Computed values

| Compound | Case | Method | Remark | C_Q(⁷¹Ga) [MHz] |
|---|---|---|---|---|
| reduced-density amorphous InGaZnO4 (ρ = 5.53 g cm⁻³) | Ga atom (bonded to 4 O; 2.46 Å from the defect) at interstitial H (charge +1; as a hydroxyl; nearest metals Ga at 2.5 Å, In at 2.7 Å, In at 2.7 Å, In at 2.8 Å and Zn at 3.1 Å) | LAK on r²SCAN geometries | such values missed their lab check; a learned potential made the glass | 13.1 |